Simulation summary

crystal & functional & remark & activation energy Ea (reference: reactants adsorbed separately) [eV] \\
\hline
CH3C(O)NCH* + O* → CH3C(O)NC* + OH* on Ru(0001) & rev-vdW-DF2 & this method missed its lab check & 1.76 \\